* Zr₃In (space group P6₃/mmc): PBEsol elastic constant C33 194.8 GPa, elastic constant C44 39.03 GPa, Poisson's ratio (Hill average) 0.319, longitudinal speed of sound in a polycrystal 4.665 km/s, transverse speed of sound in a polycrystal 2.403 km/s, elastic Debye temperature 287.5 K